First-principles data

According to PBEsol, In6AlP5Sb2 [R3m, #160] (biaxial ε∥ = +1.2%, (0001) plane) has a volume per atom of 27.6 Å³ per atom. According to PBEsol, NbV3 [P4/nmm, #129] has a N(E) within ~0.2 eV of EF of 1.529 states/eV per atom.